First-principles data

* NiPdP (P-62m, No. 189): r²SCAN (remark: metallic, and in good metals electrons carry most of the heat) κ_e (Wiedemann–Franz, 300 K) 18 W/m-K, K/μ 6.81, longitudinal speed of sound 5.08 km/s, transverse sound velocity 1.78 km/s, Debye sound velocity v_D 2.02 km/s, Debye temp. 260 K, minimum lattice thermal conductivity 0.89 W/m-K
* Ca4PdZn (P4/mmm): r²SCAN (remark: metallic, and in good metals electrons carry most of the heat) κ_e (Wiedemann–Franz, 300 K) 46 W/m-K, K/μ 1.75, longitudinal speed of sound 4.06 km/s, transverse sound velocity 2.31 km/s, Debye sound velocity v_D 2.57 km/s, Debye temp. 248 K, minimum lattice thermal conductivity 0.51 W/m-K